## AuRhO2 (P63/mmc), (10-10) surface, 10.6 Å film
r2SCAN+D3(BJ) results
specific surface energy: 1.48 J m-2

## Cd5STe4 (R3m), (11-20) surface plane, thickness t = 9.0 Å
r2SCAN meta-GGA results
specific surface energy: 0.24 J m-2

## Co2Pt2Ni3 (C2/m), (100) surface, 8.0 Å film
GGA-PBEsol results
specific surface energy: 2.74 J m-2

## Sc3S2 (R-3c), (0001) surface plane, thickness t = 8.8 Å
mBEEF results
remark: doubtful: it includes the strain energy of another functional's geometry
specific surface energy: 1.15 J m-2